Computed values

With r2SCAN+rVV10, we obtain for a short-circuited W(110)/Hf0.5Zr0.5O2(001)/W(110) capacitor with a polar Pca2_1 film (8 cation planes thick, ordered alloy, bcc W strained to fit the film, abrupt single-domain model, polarization counted from cubic fluorite, with Ru in place of the metal of the electrode's first plane at its top interface, polarized away from the top interface, at the interface that the polarization points toward) (remark: not checked against measurements) a distance from the film's outermost cations to the electrode's first plane of 2.57 Å, a buckling of the electrode's first plane of 0.33 Å, a Bader charge of the nearer half of the electrode of 0.05 e/nm², a mean Bader charge of the film's outermost O of -1.26 e and a greatest height of the film's O beyond its outermost cations of 0.92 Å.
Calculations on a Ga atom (bonded to 4 O at 1.79 to 1.90 Å) in Ga-Zn-O in the amorphous phase (Ga:Zn at. ratio 1:2) (pristine structure from quench run 6) with r2SCAN with semicore states (remark: such values missed their lab check; a learned potential made the glass) yield a quadrupole coupling C_Q of ⁷¹Ga of -21.4 MHz.
Calculations on a Si_{i} center in c-boron arsenide (in the lowest-energy configuration along its migration path) with r2SCAN (remark: a rival form or path lies close; not checked against measurements) yield a relaxation volume (charge 0) of 28.0 Å³.
With HSE06-D3(BJ)//r2SCAN+rVV10, we obtain for the etch step (*O)3SiF + HCl(g) → (*O)2SiClF + *OH (HCl breaking the Si-O back bond; once the site has reacted with 1 HF) on bare (0001) surface of α-quartz SiO2, capped by siloxane (Si–O–Si) bridges (periodic slab with a lateral area of 1.44 nm²) (remark: one edge is a state of the slab's back) a calculated gap of the thin slab with its surface states (before the step) of 7.43 eV, a highest occupied level of the slab (before the step, relative to vacuum) of -9.56 eV, a lowest unoccupied level of the slab (before the step, relative to vacuum) of -2.13 eV, a calculated gap of the thin slab with its surface states (at the transition state) of 6.17 eV and a calculated gap of the thin slab with its surface states (with the products adsorbed) of 7.08 eV.